compound; space group; system; method; result
tetragonal Fe4CoPt2Ni; P4mm; -; r²SCAN; "a 2.733 angstrom; unit-cell edge length c 13.61 angstrom; ρ 11.94 g/cm^3; mean nearest-neighbour distance 2.543 angstrom; separation of the closest pair of atoms 2.422 angstrom"
MgPt2In; -; (100) film, about 8 Å thick ({110} on the underlying tetragonal axes); r²SCAN; vacuum work function 4.2 eV
monoclinic K2HOBr; P2_1/m; (100) surface plane, 12.6 Å thick; GGA-PBEsol; electron affinity (EA) 1.1 eV
Ti3NbS8; P-3m1; -; r2SCAN+D3(BJ); heat of formation -1.5 eV per atom